Simulation summary

r²SCAN gives an O atom (bonded to 3 In and 1 Zn; 3.56 Å from the defect) at an O vacancy holding one H (charge +1; as H on metal; the missing O was bonded to 2 In and 2 Zn; nearest metals Zn at 2.0 Å, In at 2.2 Å, In at 2.2 Å, Zn at 2.5 Å and Zn at 3.5 Å) in amorphous indium gallium zinc oxide with an atomic ratio of In:Ga:Zn = 2:1:1 (remark: such values missed their lab check; a learned potential made the glass) a quadrupole coupling C_Q of ¹⁷O of -2.97 MHz and a field-gradient asymmetry η of 0.34.
r2SCAN+rVV10 predicts that the band of the bend of CH bonded to two C and Hf (the 5th highest in wavenumber of 8 such; 2 modes per cell) at the reacting site after the step O-H* + Hf(MeCp)2Me(OMe) → O-Hf(MeCp)2(OMe)* + CH4 on hydroxylated α-Al2O3(0001), with 15.3 bridging OH per nm² (1.4 nm² cell) (remark: such values missed their lab check in r2SCAN+rVV10; the product may have lower forms) has a harmonic wavenumber (intensity-weighted mean) of 950 cm-1 and a harmonic wavenumber with D in place of H of 765 cm-1.
DLPNO-CCSD(T)/CBS//B3LYP-D4 plus ωB97M-V/SMD solvation gives the HF + GeH2(OH)(SiH3) reaction yielding H2O + GeH2F(SiH3) in water (solutes in molecular (undissociated) form, 1 M in pure water, implicit solvation only) (remark: checked against only a few measurements; the continuum hydrates HF too weakly) a Gibbs energy of reaction at 25 °C of -27.0 kJ/mol.
rev-vdW-DF2//r2SCAN+rVV10 gives a neutral N atom on Si's site in chlorine-covered silicon (001) 2×1 surface (surface cell area 2.36 nm²) (remark: r2SCAN+rVV10 missed its lab check; includes a rearrangement of the surface; the dopant has lost some of that site's bonds) a segregation energy from the ninth atomic layer to the top atomic layer (negative if favourable) of -0.75 eV and a segregation energy from the ninth atomic layer to the second atomic layer (negative if favourable) of -0.74 eV.
LAK gives an O vacancy in an m-HfO2(010) stack contacted on both sides by W(110) electrodes (3-fold Hf-coordinated site in m-HfO2, 6.3 Å from the electrode's outermost plane at interface 1, 9.4×10¹³ cm⁻²) (remark: one site in one model; far spins add noise; not checked against measurements) a formation energy at the electrode's Fermi level (against O2 molecules) of 6.74 eV, a scavenging energy to move this site's O into the electrode (negative if favourable) (between the electrode's inner atoms) of 7.54 eV and an energy to move this site's O to the nearer interface (negative if favourable) of 1.87 eV.
r²SCAN predicts that an O atom (bonded to 3 In and 1 Zn; 2.89 Å from the defect) at an O vacancy holding one H (charge +1; as H on metal; the missing O was bonded to 3 In and 1 Zn; nearest metals Zn at 1.8 Å, In at 2.1 Å, In at 2.5 Å, In at 2.6 Å and Zn at 3.6 Å) in amorphous indium gallium zinc oxide with an atomic ratio of In:Ga:Zn = 3:1:2 (remark: not checked against measurements; a learned potential made the glass; without the cell's charged background, about 0.2 eV higher per unit of positive charge; with the core hole its sign may differ) has an initial-state O 1s binding-energy shift (relative to its element's mean in the defect-free film) of -0.09 eV and an initial-state O 1s binding-energy shift (relative to the same atom without the defect) of -0.04 eV.
harmonic transition-state theory on r2SCAN+rVV10//rev-vdW-DF2 predicts that the reaction AlH2(Me-amd)* → AlH(Me-amd)* + H* on Ir(111) (Me-amd: N,N'-dimethylacetamidinate) (remark: the same calculation in rev-vdW-DF2 missed its lab check on barriers) has a log10 of the reaction probability per collision from the gas (300 °C) of 0.0.
optB88-vdW//rev-vdW-DF2 predicts that the surface reaction SiH2_ads → SiH_ads + H_ads on single-crystal Rh(111) (remark: not checked against measurements; a bond is so stretched that an adsorbate may be little more than its pieces) has a reaction energy (each species adsorbed separately) of -0.60 eV.
r²SCAN predicts that the 96 O atoms in amorphous In-Ga-Zn oxide (In:Ga:Zn = 4:2:3) (defect-free, quenched sample 2) (remark: such values missed their lab check; a learned potential made the glass) has a mean size of the quadrupole coupling C_Q of ¹⁷O (over all) of 3.61 MHz, a mean size of the quadrupole coupling C_Q of ¹⁷O (over the 40 bonded to 3 metals) of 4.89 MHz and a mean size of the quadrupole coupling C_Q of ¹⁷O (over the 56 bonded to 4 metals) of 2.70 MHz.
optB88-vdW//rev-vdW-DF2 predicts that scission of chemisorbed SiO into O and Si adatoms on Si-terminated Mo3Si(110) (remark: the same calculation in rev-vdW-DF2 missed its lab check) has an activation barrier from the adsorbed reactant of 0.72 eV and an energy of the transition state relative to the gas-phase reactant of -1.80 eV.
r²SCAN gives interstitial O in amorphous In-Ga-Zn-O with an In:Ga:Zn atomic ratio of 2:3:1 (charge -2, as an oxide ion, with O bonded to Ga at 1.88 Å, Ga at 1.93 Å, In at 2.29 Å, In at 2.44 Å) (remark: a learned potential made the glass) a highest harmonic wavenumber of the defect's atoms, with the host held of 600 cm-1 and a Bader charge of that O of -1.33 e.
HSE06 at r2SCAN's lattice gives a pair made of a substitutional selenium atom and oxygen at an interstitial site (Se_{Si}–O_{i}) in Si (charge +1, Cs symmetry, local vibrational mode: the 2nd highest of 2, mostly of atoms other than the defect's O) a harmonic wavenumber (64-site cell, one k-point) of 648 cm-1.
transition-state theory on rev-vdW-DF2//r2SCAN+rVV10 gives the reaction [C5H9O2]* + MoCl5 → Cl* + [C5H9O2]MoCl4 at a full inhibitor layer of pivalic acid (bound by tBuCOOH + NH2* → C5H9O2* + NH3; 3.4 per nm²) on non-crystalline Si3N4 with 4.3 surface NH2 and 4.3 surface NH per square nanometer (1.16 nm² surface unit cell, gas-phase pressure of 10 Pa) (remark: not checked against measurements; from a constrained structure, not a true saddle; its edge-sharing tetrahedra may be unusually reactive; one patch of a glass that a learned potential made; the final products' energy is unknown; the slab has a lower form; with estimated vibrations) a log10 of the net rate per site in s⁻¹, ignoring competing reactions (250 °C) of -52.1, a log10 of the net rate per site in s⁻¹, ignoring competing reactions (400 °C) of -40.9 and a log10 of the net rate per site in s⁻¹, ignoring competing reactions (550 °C) of -33.8.
r2SCAN+rVV10 gives tetragonal (P42/nmc) ZrO2 with Y on 6.25% of the cation sites and compensating vacancies on 1.56% of the O sites, with the dopants filling adjacent cation planes in turn, normal to the polar phase's b axis (stress-free, Zr30Y2O63 cell) a mean Bader charge of Y of 2.26 e, a mean Bader charge of Zr of 2.69 e and a mean Bader charge of O of -1.35 e.
rev-vdW-DF2 gives the reaction AlHBr2* → AlBr2* + H* on Al-terminated Al3Ta(110) a Al-H distance in the transition state (breaking bond) of 2.60 Å, a magnitude of the transition state's imaginary frequency (rigid slab) of 356 cm-1, a net Bader charge on the adsorbate in the transition state of -1.17 e and a zero-point correction to the forward barrier of -0.06 eV.
HSE06 on r2SCAN geometries predicts that an O atom (bonded to 1 In and 2 Ga; 3.31 Å from the defect) at an O vacancy holding one H (charge -1; as H on metal; the missing O was bonded to 3 In and 1 Ga; nearest metals Ga at 2.0 Å, Ga at 2.2 Å, In at 2.3 Å, In at 2.3 Å and In at 2.9 Å) in amorphous InGaZnO4 (a-InGaZnO4) (remark: such values missed their lab check; a learned potential made the glass; metals trap two of the electrons, and in HSE06 such forms are almost never as stable as charge +1; includes a lasting rearrangement of the glass) has a quadrupole coupling C_Q of ¹⁷O of -4.58 MHz.
ωB97M-V/C-PCM//B3LYP-D4 predicts that hydrolytic cleavage of the vanadium–oxygen bond of the V2O5 model compound VO(OH)2-OVO(OH)2 by H3O⁺ in aqueous acid (3 more waters included explicitly, 1 mol dm⁻³ etchant, proceeds by hydrolysis) (remark: this method missed its lab check; the change with temperature is unreliable; probably too high, as the hydronium must stay beside the bond; the metal has fewer neighbors than in many solids, so may react far more easily than its film; the metal may hold too few waters; ωB97M-V's barriers on metals are below measured ones; forms with a further bridge, which can be much lower, were left out) has a log10 of the Eyring rate per bond in s⁻¹ (80 °C, 1 mol/L of etchant) of -1.3 and a log10 of the Eyring rate per bond in s⁻¹ (160 °C, 1 mol/L of etchant) of -0.7.
ωB97M-V//r2SCAN+rVV10 gives SiH3Cl adsorbed on NH2/OH/NH-terminated amorphous Si2N2O (1.7, 3.4 and 3.4 groups/nm², respectively) (1.18 nm² surface unit cell) (remark: not checked against measurements; one patch of a glass that a learned potential made; the slab has a lower form) a molecular adsorption energy (negative if bound) of -0.49 eV.
rev-vdW-DF2 predicts that SiH2Cl2_ads → SiH2Cl_ads + Cl_ads on silicon-terminated CoSi2(111) (remark: this method missed its lab check) has an activation barrier from the adsorbed reactant of 0.79 eV and an energy of the transition state relative to the gas-phase reactant of 0.44 eV.
r²SCAN gives Ru at the coincidence interface of Cu(111) with Ru(0001) (one solute per 0.72 nm² of interface, lattice-matched at 13:12 surface cells with a 16.1° twist, mismatch strain of -2.7% and -2.7% taken up by Ru) (remark: not checked against measurements; an idealized interface, with no sites tried inside the Ru; the conductor would break within itself first) a free-surface segregation energy from a substitutional site in bulk Cu (negative if bound) (solute on the Ru fracture surface) of 0.55 eV.
harmonic transition-state theory on rev-vdW-DF2 predicts that the surface reaction CH3NHCHCH2_ads → CH3NHCCH2_ads + H_ads on single-crystal Ru(0001) (remark: this method missed its lab check on barriers) has a log10 of the forward rate constant in s⁻¹ (200 °C) of 10.8, a log10 of the forward rate constant in s⁻¹ (300 °C) of 11.3, a log10 of the forward rate constant in s⁻¹ (400 °C) of 11.6, a log10 of the backward rate constant in s⁻¹ (300 °C, per site at unit coverages) of 7.3 and a log10 of the reaction probability per collision from the gas (300 °C) of 0.0.
PBE0-D3(BJ)//ωB97X-D3(BJ) gives the gas-phase dissociative electron attachment e⁻ + GaCl2(OCH2CF3) → GaCl(OCH2CF3)⁻ + Cl (remark: not checked against measurements) a thermochemical threshold energy at 0 K of 1.09 eV.
r2SCAN on HSE06 geometries predicts that a pair made of fluorine replacing carbon and a silicon-site vacancy (F_{C}–V_{Si}) in 4H-SiC (4H polytype, charge -2, spin 1/2, on the hexagonal site of Si and the quasi-cubic site of C, about C1 symmetry, nucleus: Si with 4 C at 1.83 to 1.92 Å, 1.83 Å from the atom with the most spin) (remark: the isotropic part lacks core polarization) has an isotropic ²⁹Si hyperfine coupling a of 30.5 MHz and an axial ²⁹Si hyperfine coupling b (A∥ = a + 2b) of 0.83 MHz.
PBE0-D3(BJ)//ωB97X-D3(BJ) gives the gas-phase dissociative electron attachment e⁻ + Si(O)Me → SiO⁻ + CH3 (remark: not checked against measurements) a thermochemical threshold energy at 0 K of 0.89 eV.
ωB97M-V/SMD//B3LYP-D4 predicts that the aqueous cleavage of the Si-N bond of Si(NH2)2F-NHSiH3 (a cluster model of silicon nitride) by water (helped by ethylenediamine) (3 further explicit waters, etchant at 1 mol/L, associative path) (remark: this method missed its lab check; probably overstates the barrier, as another protonated group would leave first; ωB97M-V's Si-N barriers are far below those from measured etch rates) has a gas-phase electronic part of the Gibbs energy barrier at 25 °C of 102.1 kJ/mol, a continuum solvation part of the Gibbs energy barrier at 25 °C of -50.9 kJ/mol, a zero-point part of the Gibbs energy barrier at 25 °C of -2.9 kJ/mol, a thermal enthalpy part of the Gibbs energy barrier at 25 °C of -6.0 kJ/mol and an entropic (-TΔS) part of the Gibbs energy barrier at 25 °C of 14.1 kJ/mol.
HSE06+rVV10 on r2SCAN+rVV10 geometries predicts that single Ta atom on suspended 1H-MoS2 monolayer with three S-column vacancies surrounding a single ring (remark: not checked against measurements; leaving the opening costs more) has a barrier to pass through the sheet from where it lands of 2.32 eV and a barrier to pass through the sheet from its deepest site of 2.34 eV.
r2SCAN+rVV10 gives a shorted capacitor of wurtzite Al0.67Sc0.33N (0001) on Pt(111) and under Ti-ended TiN(111) (8 cation planes thick, ordered alloy with zigzag chains of the rarer cation, fcc Pt and rock-salt TiN strained to fit the film, abrupt single-domain model) (remark: not checked against measurements; the top electrode is strained by up to 5.6%; such voltages were far off in lab checks, mostly with the wrong sign) a built-in voltage (top electron barrier minus bottom, at zero displacement field) of -0.80 V.
HSE06 on r2SCAN geometries gives F-doped InGaZnO4 (R3m, 2.78% of O sites substituted, 1.4×10²¹ cm⁻³) (crystal with Ga and Zn in separate layers, periodic array of neutral dopants, site beside 1 Ga and 3 Zn, at the undoped r2SCAN lattice, site symmetry m, no spin-orbit coupling) (remark: not checked against measurements) a calculated band gap of the undoped host of 2.995 eV.
r²SCAN gives wurtzite GaN with Lu on 16.7% of the cation sites ((0001) film at -3% biaxial strain, one quasi-random Ga40Lu8N48 cell) (remark: not checked against measurements) a lattice constant a of 3.174 Å and a lattice constant c of 5.360 Å.
r²SCAN gives an In atom (bonded to 4 O; to 5 O without the defect; 2.55 Å from the defect) at an O vacancy holding two H (charge 0; as two H on metals; the missing O was bonded to 3 In and 1 Ga; nearest metals Ga at 1.9 Å, In at 2.3 Å, In at 2.6 Å, In at 2.6 Å and Ga at 3.3 Å) in amorphous In-Ga-Zn oxide (In:Ga:Zn = 2:1:2) (remark: such values missed their lab check, which had only other elements; a learned potential made the glass) a quadrupole coupling C_Q of ¹¹⁵In of -270 MHz and a field-gradient asymmetry η of 0.63.
rev-vdW-DF2//r2SCAN+rVV10 gives the etch step *AsH + HBr(g) → Br (on 2 Ga) + *AsH-H (HBr splitting its H-Br bond) on GaAs(100)-(2×2), ending in As dimers with one H each (surface unit cell of 1.28 nm²) (remark: not checked against measurements) an activation barrier (from the adsorbed state) of 0.62 eV, a transition-state energy (relative to the separated reactants) of 0.30 eV, a reverse barrier of 1.17 eV and an overall barrier (largest rise from any state to a later one) of 0.62 eV.
HSE06 on r2SCAN+rVV10 geometries gives an unsupported (011) nanosheet comprising 8 cationic layers of orthorhombic Pca21-Hf0.5Zr0.5O2 (polar axis c, Hf and Zr in alternate planes, with 2 × (F⁻ added on the positive face and O replaced by F on the negative face) per 37 Å² cell, faces named by its polarization as cut) (remark: not checked against measurements; the film left that phase as it relaxed, and what it became depends on the search) an excess energy per surface area (mean of both faces, relative to the crystal and free HF and H2O at 0 K) of 0.640 J/m², an energy relative to the bulk monoclinic (P21/c) phase and free HF and H2O at 0 K of 253.7 meV per cation and a vacuum level at the polarization's positive face minus that at its negative face of 0.00 eV.